An O atom (bonded to 1 In, 1 Ga and 1 Zn; 3.04 Å from the defect) at an O vacancy (charge +2; the missing O was bonded to 1 In, 1 Ga and 1 Zn; nearest metals In at 2.2 Å, Zn at 2.3 Å, Ga at 2.8 Å, Zn at 3.1 Å and Zn at 3.4 Å) in a-InGaZnO (In:Ga:Zn = 1:1:4) was studied in HSE06 on r²SCAN geometries (remark: such values missed their lab check; a learned potential made the glass), where its ¹⁷O QCC (C_Q) equals 4.77 MHz.
Within r2SCAN meta-GGA, an O atom (bonded to 4 In; 3.56 Å from the defect) at an O vacancy (charge +2; the missing O was bonded to 3 In and 1 Zn; nearest metals In at 2.3 Å, In at 2.4 Å, In at 2.4 Å, Zn at 2.7 Å and Ga at 3.6 Å) in a-InGaZnO (In:Ga:Zn = 4:1:1) (remark: such values missed their lab check; a learned potential made the glass; includes a lasting rearrangement of the glass) is found to have a ¹⁷O QCC (C_Q) of -0.76 MHz and an EFG asymmetry parameter η of 0.53.
Within LAK on r²SCAN geometries, an O atom (bonded to 2 In and 1 Ga; 3.05 Å from the defect) at an O vacancy holding one H (charge +1; as H on metal; the missing O was bonded to 1 In, 1 Ga and 1 Zn; nearest metals In at 2.1 Å, Zn at 2.4 Å, Ga at 3.3 Å, In at 3.5 Å and Zn at 3.7 Å) in low-density non-crystalline InGaZnO4 (mass density 5.24 g/cm³) (remark: such values missed their lab check; a learned potential made the glass; includes a lasting rearrangement of the glass) is found to have a ¹⁷O QCC (C_Q) of 4.83 MHz.
Within r2SCAN meta-GGA, an O atom (bonded to 3 Ga and 1 Zn; 3.19 Å from the defect) at interstitial H (charge +1; as a hydroxyl; nearest metals Ga at 2.4 Å, Zn at 2.4 Å, Ga at 2.6 Å, Ga at 3.1 Å and Ga at 3.2 Å) in a-GaZnO (Ga:Zn = 5:1) (remark: such values missed their lab check; a learned potential made the glass) is found to have a ¹⁷O QCC (C_Q) of 3.73 MHz and an EFG asymmetry parameter η of 0.20.
Within HSE06 on r²SCAN geometries, an O atom (bonded to 1 In and 2 Ga at 1.82 to 2.15 Å) in a-InGaZnO (In:Ga:Zn = 1:1:2) (pristine structure from quench run 6) (remark: such values missed their lab check; a learned potential made the glass) is found to have a ¹⁷O QCC (C_Q) of 4.25 MHz.
Within r2SCAN meta-GGA, an O atom (bonded to 4 In at 2.09 to 2.31 Å) (the higher in coupling of 2 such) in a-InGaO (In:Ga = 3:1) (pristine structure from quench run 1) (remark: such values missed their lab check; a learned potential made the glass; the sign means little, as η is near 1) is found to have a ¹⁷O QCC (C_Q) of 2.26 MHz and an EFG asymmetry parameter η of 0.94.
An O atom (bonded to 2 In, 1 Ga and 1 Zn at 1.97 to 2.18 Å) in a-InGaZnO (In:Ga:Zn = 2:1:2) (pristine structure from quench run 3) was studied in HSE06 on r²SCAN geometries (remark: such values missed their lab check; a learned potential made the glass; the sign means little, as η is near 1), where its ¹⁷O QCC (C_Q) equals -2.14 MHz.
An O atom (bonded to 3 In and 1 Ga at 2.00 to 2.20 Å) in amorphous In-Ga-Zn oxide (In:Ga:Zn = 3:2:1) (defect-free, quenched sample 2) was studied in r2SCAN meta-GGA (remark: such values missed their lab check; a learned potential made the glass), where its ¹⁷O QCC (C_Q) equals 2.01 MHz and its EFG asymmetry parameter η equals 0.10.
Within r²SCAN with semicore states, an O atom (bonded to 3 In at 2.08 to 2.22 Å) in amorphous In2O3 (defect-free, quenched sample 4) (remark: such values missed their lab check; a learned potential made the glass) is found to have a ¹⁷O QCC (C_Q) of 4.19 MHz.
Within r²SCAN with semicore states, an O atom (bonded to 4 In at 2.19 to 2.27 Å) in a-InZnO (In:Zn = 5:1) (pristine structure from quench run 1) (remark: such values missed their lab check; a learned potential made the glass) is found to have a ¹⁷O QCC (C_Q) of 1.24 MHz.
Within HSE06 on r²SCAN geometries, an O atom (bonded to 1 In, 1 Ga and 1 Zn; 2.91 Å from the defect) at interstitial H (charge -1; as H on metal; nearest metals In at 1.8 Å, In at 2.2 Å, Ga at 2.9 Å, In at 3.0 Å and Zn at 3.7 Å) in a-InGaZnO (In:Ga:Zn = 3:1:1) (remark: such values missed their lab check; a learned potential made the glass; usually not the lowest form at this charge; includes a lasting rearrangement of the glass; the sign means little, as η is near 1) is found to have a ¹⁷O QCC (C_Q) of 4.53 MHz.
Within HSE06 on r²SCAN geometries, an O atom (bonded to 3 In and 1 Zn at 2.04 to 2.25 Å) in amorphous In-Ga-Zn oxide (In:Ga:Zn = 2:1:1) (defect-free, quenched sample 3) (remark: such values missed their lab check; a learned potential made the glass) is found to have a ¹⁷O QCC (C_Q) of -4.20 MHz.
An O atom (bonded to 1 In and 3 Ga at 1.92 to 2.26 Å) in amorphous In-Ga-Zn oxide (In:Ga:Zn = 1:2:1) (defect-free, quenched sample 1) was studied in LAK on r²SCAN geometries (remark: such values missed their lab check; a learned potential made the glass), where its ¹⁷O QCC (C_Q) equals 1.95 MHz.
An O atom (bonded to 4 In at 2.15 to 2.34 Å) in a-InGaZnO (In:Ga:Zn = 3:1:2) (pristine structure from quench run 7) was studied in LAK on r²SCAN geometries (remark: such values missed their lab check; a learned potential made the glass), where its ¹⁷O QCC (C_Q) equals -1.53 MHz.
Within r2SCAN meta-GGA, an O atom (bonded to 3 In; 3.61 Å from the defect) at interstitial H (charge -1; as H on metal; nearest metals In at 1.9 Å, In at 2.1 Å, In at 3.0 Å, Zn at 3.3 Å and Ga at 3.6 Å) in a-InGaZnO (In:Ga:Zn = 4:2:3) (remark: such values missed their lab check; a learned potential made the glass; usually not the lowest form at this charge) is found to have a ¹⁷O QCC (C_Q) of 5.79 MHz and an EFG asymmetry parameter η of 0.11.
An O atom (bonded to 2 In and 1 Ga; to 3 In and 1 Ga without the defect; 2.27 Å from the defect) at an O vacancy (charge +2; the missing O was bonded to 2 In and 1 Ga; nearest metals In at 2.0 Å, In at 2.2 Å, Ga at 2.3 Å, In at 3.6 Å and Zn at 3.8 Å) in a-InGaZnO (In:Ga:Zn = 10:1:1) was studied in LAK on r²SCAN geometries (remark: such values missed their lab check; a learned potential made the glass; includes a lasting rearrangement of the glass), where its ¹⁷O QCC (C_Q) equals 5.45 MHz.
An O atom (bonded to 4 Zn; 3.98 Å from the defect) at an O vacancy holding two H (charge +2; as one H on metal and a hydroxyl; the missing O was bonded to 3 In; nearest metals In at 2.1 Å, In at 2.2 Å, In at 2.9 Å, Zn at 3.5 Å and In at 3.6 Å) in a-InZnO (In:Zn = 1:5) was studied in LAK on r²SCAN geometries (remark: such values missed their lab check; a learned potential made the glass), where its ¹⁷O QCC (C_Q) equals -1.87 MHz.
An O atom (bonded to 3 Ga; 2.90 Å from the defect) at interstitial H (charge -1; as H on metal; nearest metals Zn at 1.7 Å, Zn at 1.7 Å, Ga at 2.8 Å, Ga at 3.0 Å and Ga at 3.4 Å) in a-InGaZnO (In:Ga:Zn = 1:3:2) was studied in HSE06 on r²SCAN geometries (remark: such values missed their lab check; a learned potential made the glass; usually not the lowest form at this charge), where its ¹⁷O QCC (C_Q) equals 5.71 MHz.
Within HSE06 on r²SCAN geometries, an O atom (bonded to 2 In and 1 Ga at 1.88 to 2.18 Å) in a-InGaZnO (In:Ga:Zn = 2:2:1) (pristine structure from quench run 3) (remark: such values missed their lab check; a learned potential made the glass) is found to have a ¹⁷O QCC (C_Q) of 4.55 MHz.
An O atom (bonded to 4 In; 3.82 Å from the defect) at an O vacancy (charge +2; the missing O was bonded to 3 In; nearest metals In at 2.2 Å, In at 2.4 Å, In at 2.6 Å, In at 3.2 Å and Zn at 3.3 Å) in amorphous In-Zn oxide (In:Zn = 2:1) was studied in LAK on r²SCAN geometries (remark: such values missed their lab check; a learned potential made the glass), where its ¹⁷O QCC (C_Q) equals 1.80 MHz.
An O atom (bonded to 1 In and 2 Zn; 2.83 Å from the defect) at interstitial H (charge -1; as a hydroxyl; nearest metals Zn at 2.4 Å, In at 2.4 Å, In at 2.8 Å, Zn at 3.0 Å and In at 3.0 Å) in a-InZnO (In:Zn = 1:2) was studied in HSE06 on r²SCAN geometries (remark: such values missed their lab check; a learned potential made the glass; it may ionize in a larger cell; metals trap two of the electrons, and in HSE06 such forms are almost never as stable as charge +1), where its ¹⁷O QCC (C_Q) equals 5.34 MHz.
An O atom (bonded to 4 In; 2.57 Å from the defect) at an O vacancy holding two H (charge 0; as two H on metals; the missing O was bonded to 4 In; nearest metals In at 2.1 Å, In at 2.1 Å, In at 2.3 Å, In at 2.5 Å and In at 3.5 Å) in amorphous In-Zn oxide (In:Zn = 1:1) was studied in HSE06 on r²SCAN geometries (remark: such values missed their lab check; a learned potential made the glass; includes a lasting rearrangement of the glass), where its ¹⁷O QCC (C_Q) equals 1.58 MHz.
Within HSE06 on r²SCAN geometries, an O atom (bonded to 1 In and 3 Zn; to 1 In, 1 Ga and 2 Zn without the defect; 1.92 Å from the defect) at an O vacancy holding two H (charge +2; as one H on metal and a hydroxyl; the missing O was bonded to 1 In and 3 Zn; nearest metals Zn at 1.7 Å, Zn at 2.2 Å, Zn at 2.2 Å, In at 2.5 Å and Zn at 3.0 Å) in a-InGaZnO (In:Ga:Zn = 2:1:3) (remark: such values missed their lab check; a learned potential made the glass) is found to have a ¹⁷O QCC (C_Q) of 1.65 MHz.
Within r2SCAN meta-GGA, an O atom (bonded to 2 In and 2 Ga at 1.97 to 2.28 Å) in a-InGaO (In:Ga = 1:2) (pristine structure from quench run 1) (remark: such values missed their lab check; a learned potential made the glass) is found to have a ¹⁷O QCC (C_Q) of 1.50 MHz and an EFG asymmetry parameter η of 0.14.
An O atom (bonded to 1 Ga and 2 Zn; 3.12 Å from the defect) at interstitial H (charge -1; as H on metal; nearest metals Ga at 1.6 Å, Zn at 1.9 Å, Zn at 2.6 Å, Ga at 2.7 Å and Ga at 3.1 Å) in a-InGaZnO (In:Ga:Zn = 1:3:6) was studied in LAK on r²SCAN geometries (remark: such values missed their lab check; a learned potential made the glass; usually not the lowest form at this charge), where its ¹⁷O QCC (C_Q) equals 4.82 MHz.
Within LAK on r²SCAN geometries, an O atom (bonded to 1 Ga and 3 Zn at 1.85 to 2.02 Å) in amorphous Ga-Zn oxide (Ga:Zn = 1:2) (defect-free, quenched sample 1) (remark: such values missed their lab check; a learned potential made the glass) is found to have a ¹⁷O QCC (C_Q) of 1.89 MHz.
An O atom (bonded to 2 Ga and 1 Zn at 1.83 to 1.90 Å) in a-InGaZnO (In:Ga:Zn = 1:4:1) (pristine structure from quench run 1) was studied in HSE06 on r²SCAN geometries (remark: such values missed their lab check; a learned potential made the glass; the sign means little, as η is near 1), where its ¹⁷O QCC (C_Q) equals -5.02 MHz.